DFT results

With GGA-PBEsol, we obtain for substitutional Si on the Al site (site 2 of 3) in Al5Ni2 (No. 166) (1-in-20 replacement) a substitution energy E_sub of 0.1 eV.
Calculations on a neutral vacant Si site (site 4 of 4) in MoSi2C3 (No. 156) (48-atom host supercell, chemical potentials taken from the elemental phases) with DFT-LDA (remark: doubtful: it includes the strain energy of another functional's geometry) yield a ΔEf of 6.0 eV.
Calculations on a rock-salt lithium iodide(110) slab (12.8 Å thick film) with GGA-PBE yield a mean nearest-neighbor separation of 2.807 Å, a separation of the film's two opposite outermost atomic planes of 10.98 Å and a minimum interatomic distance of 2.740 Å.
With PBE0@PBE, we obtain for the (110) surface plane of aluminum arsenide (AlAs) (8.1 Å thick film) a computed energy gap of 2.4 eV. In the lab, bulk AlAs (F-43m) shows a band gap of 2.17 eV (298 K).